single Cu adatom on the W(110) surface alloy with 25 at.% Ag in the outermost layer | r²SCAN+rVV10 (remark: this method missed its lab check on metal adatoms; the added element's arrangement is assumed) | energy of adsorption from the free atom (negative for stable adsorption) -4.016 eV
one Mo atom adsorbed on Ru(0001) containing 25 at.% Mo in the topmost layer | r²SCAN+rVV10 (remark: this method missed its lab check on metal adatoms; the added element's arrangement is assumed) | energy of adsorption from the free atom (negative for stable adsorption) -5.202 eV
single Ru adatom on the Cu(100) surface alloy with 25 at.% Pd in the outermost layer | RPBE (remark: the same calculation in r2SCAN+rVV10 missed its lab check on metal adatoms; the added element's arrangement is assumed) | energy of adsorption from the free atom (negative for stable adsorption) -3.091 eV
single Cu adatom on the Rh(110) surface | RPBE (remark: the same calculation in r2SCAN+rVV10 missed its lab check on metal adatoms) | energy of adsorption from the free atom (negative for stable adsorption) -3.125 eV
a single Ru adatom on Mo(110) under 3% of biaxial tension | r²SCAN+rVV10 (remark: this method missed its lab check on metal adatoms) | energy of adsorption from the free atom (negative for stable adsorption) -6.275 eV
single Mo adatom on the Ta(110) surface alloy with 25 at.% Pd in the outermost layer | RPBE (remark: the same calculation in r2SCAN+rVV10 missed its lab check on metal adatoms; the added element's arrangement is assumed) | energy of adsorption from the free atom (negative for stable adsorption) -4.308 eV
a single H adatom on Pt(111) | PBEsol (remark: not checked against measurements) | energy of adsorption from the free atom (negative for stable adsorption) -2.992 eV
a single Mo adatom on bare InP(110) | PBEsol (remark: the same calculation in r2SCAN+rVV10 missed its lab check on metal adatoms; the adatom is metastable, as it's lower once it enters or rearranges the surface; it lies within the top layers, so is no ordinary adatom; functionals disagree on its spin) | energy of adsorption from the free atom (negative for stable adsorption) -3.909 eV